r2SCAN+rVV10 gives Ag3PS4(010) with a Bi2Ru2O7(111) overlayer a shortest distance across of 2.24 Å and an interface dipole of -0.91 eV.

r2SCAN+rVV10 predicts that CoAsS(010) with a ZrRu(111) overlayer has a shortest distance across of 2.22 Å and an interface dipole of -1.09 eV.